Calculated properties

compound; case; method; remark; result
non-crystalline In–Ga–Zn oxide with [In]:[Ga]:[Zn] = 2:1:1; "O atom (neighbours In at 2.06 Å (which has 5 O), In at 2.13 Å (6 O), In at 2.15 Å (5 O); 2.97 Å from the defect) at an O vacancy (charge +2; the missing O was bonded to 1 In and 2 Ga; nearest metals In at 2.1 Å, Ga at 2.6 Å, Ga at 2.7 Å, Zn at 3.2 Å and In at 3.3 Å), broadening of 1 eV, energy axis shifted so the ZnO peak matches experiment"; r²SCAN with half a core hole; "such values missed their lab check; a learned potential made the glass"; "onset of the O K-edge absorption (where the cross-section reaches 0.25 Mb) 531.08 eV; centroid of the O K-edge absorption (over 528 to 548 eV) 538.31 eV; peak energy of the O K-edge absorption (1st of 3 peaks) 533.2 eV; peak energy of the O K-edge absorption (2nd of 3 peaks) 537.9 eV; peak energy of the O K-edge absorption (3rd of 3 peaks) 543.4 eV"
amorphous In-Zn oxide (In:Zn = 1:3); O atom (neighbours Zn at 2.08 Å (which has 5 O), Zn at 2.09 Å (5 O), In at 2.10 Å (5 O), In at 2.12 Å (5 O)), defect-free, quenched sample 2, 1 eV broadening, energy scale calibrated to ZnO's measured peak; LAK with a full core hole on r²SCAN geometries; "such values missed their lab check; a learned potential made the glass"; "onset of the O K-edge absorption (where the cross-section reaches 0.25 Mb) 531.10 eV; centroid of the O K-edge absorption (over 528 to 548 eV) 538.58 eV; peak energy of the O K-edge absorption (1st of 3 peaks) 532.4 eV; peak energy of the O K-edge absorption (2nd of 3 peaks) 533.7 eV; peak energy of the O K-edge absorption (3rd of 3 peaks) 539.2 eV"
amorphous In-Ga-Zn oxide (In:Ga:Zn = 5:1:6); "O atom (neighbours Zn at 2.00 Å (which has 4 O), In at 2.10 Å (5 O), In at 2.11 Å (6 O), Zn at 2.13 Å (4 O); 2.59 Å from the defect) at an O vacancy (charge 0; the missing O was bonded to 2 In and 2 Zn; nearest metals In at 1.4 Å, Zn at 2.2 Å, Zn at 2.6 Å, Zn at 2.6 Å and In at 2.7 Å), 1 eV broadening, energy scale calibrated to ZnO's measured peak"; r²SCAN with a full core hole; "such values missed their lab check; a learned potential made the glass"; "onset of the O K-edge absorption (where the cross-section reaches 0.25 Mb) 531.47 eV; centroid of the O K-edge absorption (over 528 to 548 eV) 538.72 eV; peak energy of the O K-edge absorption (1st of 3 peaks) 534.2 eV; peak energy of the O K-edge absorption (2nd of 3 peaks) 539.2 eV; peak energy of the O K-edge absorption (3rd of 3 peaks) 545.9 eV"
low-density amorphous InGaZnO4 (4.75 g/cm³); "O atom (neighbours Ga at 1.82 Å (which has 3 O), Zn at 1.94 Å (4 O), In at 2.07 Å (5 O); 2.84 Å from the defect) at an O vacancy (charge 0; the missing O was bonded to 2 In and 1 Ga; nearest metals In at 1.7 Å, Ga at 1.7 Å, In at 1.8 Å, Zn at 3.4 Å and In at 3.8 Å), broadening of 1 eV, energy axis shifted so the ZnO peak matches experiment"; r²SCAN with half a core hole; "such values missed their lab check; a learned potential made the glass"; "onset of the O K-edge absorption (where the cross-section reaches 0.25 Mb) 531.21 eV; centroid of the O K-edge absorption (over 528 to 548 eV) 539.23 eV; peak energy of the O K-edge absorption (1st of 2 peaks) 536.9 eV; peak energy of the O K-edge absorption (2nd of 2 peaks) 547.0 eV"